formula & symmetry & system & theory & binding energy (positive if they attract) (Fermi level at mid-gap) [eV] & binding energy (positive if they attract) (Fermi level at the conduction band's bottom) [eV] & binding energy (positive if they attract) (between neutral defects) [eV] \\
\hline
monoclinic HfO2 & P21/c, #14 & complex formed by a vacancy on the oxygen sublattice and scandium on the hafnium site (VO–ScHf) & HSE06 hybrid DFT & 0.91 & -0.30 & 3.96 \\